formula; space group; case; theory; remark; result
polar orthorhombic HfO2; Pca21; Hf-site La next to O-site F, charge -1, spin 1/2, on the O site with 3 Hf at a mean 2.10 Å, about C1 symmetry, nucleus: F with 2 Hf at 2.15 to 2.17 Å and 1 La at 2.47 Å, part of the defect, 2.15 Å from the atom with the most spin; r2SCAN on HSE06 geometries; "this charge is never the stable one; the electron may be partly the host's own"; local spin population from Voronoi analysis 0.007 electrons
galena (PbS); Fm-3m; Pb-site Mg; HSE06 hybrid DFT; -; "nearest-neighbour Mg–S distance, charge state 0 2.65 Å; off-center displacement of Mg (charge state 0) 0.00 Å"
gaseous W(CO)5(PMe3); -; name: pentacarbonyl(trimethylphosphine)tungsten; ωB97X-D3(BJ); -; "Hirshfeld charge of the tungsten atom -0.05 e; minimum Hirshfeld charge on a single CO ligand -0.07 e; most positive Hirshfeld charge on a single CO ligand -0.04 e; Hirshfeld charge on the PMe3 ligand 0.27 e"
amorphous InGaZnO_x (In/Ga/Zn molar ratio 1/4/1); -; "Ga atom (bonded to 4 O; 3.98 Å from the defect) at an O vacancy (charge +2; the missing O was bonded to 2 Ga and 1 Zn; nearest metals Ga at 1.6 Å, Ga at 2.4 Å, Zn at 2.7 Å, Ga at 3.0 Å and Ga at 3.5 Å)"; HSE06 on r2SCAN geometries; "such values missed their lab check; a learned potential made the glass; includes a lasting rearrangement of the glass"; ⁷¹Ga NMR quadrupolar coupling parameter C_Q 13.9 MHz
5-atom Sn nucleus on an Ir(111) substrate; -; lowest-energy isomer identified, without surface reaction; RPBE; the same calculation in r2SCAN+rVV10 missed its lab check; "E_b/n relative to isolated adatoms (positive = attractive) -0.01 eV; adatom detachment energy (one atom, final state an isolated adatom) -0.06 eV; binding energy per atom relative to free atoms (positive = bound) 4.06 eV; fragmentation energy into adsorbed clusters of 3 and 2 atoms -0.19 eV"
a free-standing (0001) film of 7 cation layers cut from wurtzite (P63mc) AlN; -; 2×2 cell, with 3 × (OH⁻ added on the positive face and H⁺ added on the negative face), doped with 1 La for Al per 33 Å² cell, dopants in the outermost cation layer at the polarization's negative face; r2SCAN+rVV10; "not checked against measurements; includes a lasting rearrangement of the host"; "effective coordination number averaged over La sites 2.7; average nearest-neighbor bond length of La 2.200 Å; mean La Bader charge 1.72 e; avg. bond-vector change (far from dopants) 0.00 Å"
initially bare amorphous InGaZnO4, then with 6.0 HCl per nm² added; -; recoil ejection of H2O from the surface, center-of-mass impulse on H2O along the outward normal, with its O atom 1.87 Å below the highest atom and 1 O-Ga bond to the substrate, cell area 1.16 nm², T = 0 K; r2SCAN molecular dynamics; "not checked against measurements; a learned potential made the glass"; "kinetic energy left in the outward centre-of-mass motion of H2O once free of the surface, estimated for a recoil of 3.097 eV 0.25 eV; kinetic energy left in the outward centre-of-mass motion of H2O once free of the surface, estimated for a recoil of 4.13 eV 1.27 eV"
sapphire (Al2O3); -; Al-site Na, charge +1, spin 3/2, about C3 symmetry, nucleus: Al with 6 O at 1.81 to 2.03 Å, 1.88 Å from the atom with the most spin, mean of 3 alike; r2SCAN on HSE06 geometries; "the ground state is unsure; the isotropic part lacks core polarization"; "isotropic component of the aluminum-27 hyperfine interaction -7.54 MHz; b(²⁷Al) = (A_∥ − A_iso)/2 0.27 MHz"
amorphous SiO2 with 4.1 F per nm²; -; ligand transfer F* + Ga(CH3)3 → CH3* + GaF(CH3)2, which hands CH3 to a top Si atom (originally bonded to 3 O and 1 F), 1.45 nm² cell; ωB97M-V//r2SCAN+rVV10; "r2SCAN+rVV10 missed its lab check on barriers; one patch of a glass that a learned potential made; the surface is metastable, as it has a lower form"; "E_a from the adsorbed state 1.40 eV; energy of the TS referenced to the separated reactants 0.77 eV; reverse activation barrier relative to the adsorbed products 1.29 eV; overall barrier including desorption (largest rise from any state to a later one) 1.40 eV"
cubic La2O3; Ia-3; La-site Pd, Wyckoff 8a site with 6 O neighbours, mean distance 2.45 Å, under the most favourable growth conditions, Δμ_Pd = -0.51 eV and Δμ_La = -7.53 eV relative to the elemental phases; r2SCAN with HSE06 band edges; not checked against measurements; "defect formation energy ΔH_D,q (q = +2, E_F = E_V) -0.12 eV; defect formation energy ΔH_D,q (q = +1, E_F = E_V) 0.50 eV; defect formation energy ΔH_D,q (q = 0, E_F = E_V) 2.64 eV; defect formation energy ΔH_D,q (q = -1, E_F = E_V) 4.81 eV; defect formation energy ΔH_D,q (q = -2, E_F = E_V) 7.69 eV; defect formation energy ΔH_D,q (q = -3, E_F = E_V) 10.67 eV"
trigonal Al3Ni2; P-3m1; Al-site Cu, lowest-energy inequivalent site; r2SCAN meta-GGA; not checked against measurements; dissolution energy of Cu with elemental bulk Cu and Al as reference states 1.43 eV
rhombohedral AlLaO3; -; Ag(i) migration, path: the lowest for long-range travel, charge +2; DFT (PBEsol); "rough, as the host's stress is far from linear; the supercell may bias an open shell's anisotropy; depends on the cell's size; not checked against measurements"; "minimum eigenvalue of ΔP_ij = P_ij(saddle) − ⟨P_ij(ground state)⟩, averaged over orientations, P being the elastic dipole tensor (positive for expansion) -1.2 eV; second-largest eigenvalue of the migration dipole tensor P_sad − ⟨P_gs⟩, ground state averaged over its orientations, positive sign for dilation 5.4 eV; max. principal value of the migration dipole tensor, transition state minus orientational average of the ground state (> 0 for expansion) 11.4 eV"